| crystal | system | method | remark | molecular adsorption energy (negative if bound) [eV] |
|---|---|---|---|---|
| a-SiO$_2$ slab with 4.1 surface OH per nm² | H2 adsorbed on a full inhibitor layer of 1,2,4-triazole (bound by triazole + OH* → C2H2N3* + H2O; 3.4 per nm²), 1.45 nm² cell | r2SCAN+rVV10 | this method missed its lab check on layers' densities and losses; one patch of a glass that a learned potential made; the slab has a lower form | -0.09 |